* alpha-GeTe: HSE06 computed band gap 0.77 eV [measured: optical gap 0.8 eV (crystalline, approximate absorption edge, probably Burstein-shifted above the true gap)]
* PdSbAs (space group Pmn21): HSE12 computed band gap 0.00 eV
* ordered Sn0.5Si0.5O2 (space group Cmmm), +1% (010) biaxial strain: GLLB-SC computed band gap 4.30 eV
* MoV2 (space group I4/mmm): r2SCAN computed band gap 0.00 eV
* AlInCu2Ni2Ti2 (space group P-4m2): HSE06 computed band gap 0.00 eV
* ReMo2S3Se2Te (space group Cm): HSE06+D3(BJ) computed band gap 0.00 eV
* Ga5B3As8 (space group R3m): r²SCAN0 computed band gap 1.65 eV
* Ta4C3Si (space group Pmm2): HSE06 computed band gap 0.00 eV
* HfLa2MgO6 (space group C2/m): r2SCAN computed band gap 4.74 eV
* BaTa2O6 (space group P4/mmm): mBEEF computed band gap 2.57 eV [measured: BaTa2O6 (orthorhombic): band gap 4.1 eV]
* TlNaS5 (space group Cm): r2SCAN computed band gap 1.51 eV
* MgPt5As (space group P4/mmm): HSE06 computed band gap 0.00 eV
* TeAsI (space group P63mc): TASK computed band gap 1.43 eV
* Cd3Be2STe4 (space group R3m): GW (G₀W₀@r²SCAN) computed band gap 1.48 eV
* RbCN (space group Pmmn): r2SCAN computed band gap 5.69 eV
* SnIn (space group C2/m): HSE06 computed band gap 0.00 eV [measured: SnIn (phase not stated): band gap 0 eV (a metal, no gap)]
* RuIrGe2 (space group P4/mmm), on the lattice of RuNiGe2: HSE06 computed band gap 0.00 eV
* PbLi2 (space group Cmcm): SG4 computed band gap 0.00 eV
* MnZrBa2O6 (space group Fm-3m): HSE06 (remark: not the ground state) computed band gap 3.06 eV
* ordered Ge0.75Si0.25O2 (space group Pmmm): DD-RSH-CAM computed band gap 6.27 eV
* Co3N (space group P6322): r²SCAN+rVV10 computed band gap 0.00 eV
* L10 CdPd: HSE03+SOC computed band gap 0.00 eV
* Be3HgS3Se (space group R3m): r2SCAN computed band gap 1.62 eV
* Cu2ZnSiSe2Te2 (space group Fmm2): GW (G₀W₀@HSE06) computed band gap 1.05 eV